Computed values

crystal  symmetry  system  method  remark  density of states within about 0.2 eV of the Fermi level [states/eV per atom]
CdNa2Pb(110) surface  #216  5.3 Å film  GGA-PBE  doubtful  0.174
WMo2  Fmmm  (001) surface, 20.2 Å film  rev-vdW-DF2  -  0.746
N2NbV(110) surface  #36  7.9 Å film  r²SCAN+SOC  -  0.567
GeSiW(110) surface  #107  9.2 Å film  GGA-PBE  -  0.588
Cu2ScZr(110) surface  #123  6.8 Å film  r²SCAN  -  1.022
MoReS4  #8  -  MS2  -  0.427
PtTe  R-3m  (11-20) surface, 4.0 Å film  DFT-LDA  -  0.671
CoNiSi4(100) surface  #12  12.3 Å film  GGA-PBE  -  0.259
CdPbTe2  #166  -  GGA-PBEsol  doubtful  0.127
S4TaW  #8  -  rev-vdW-DF2  -  0.395
Z-phase CrNNb  -  -  RPBE  -  0.393
CHfSiTi(100) surface  #31  7.6 Å film  GGA-PBE  -  0.435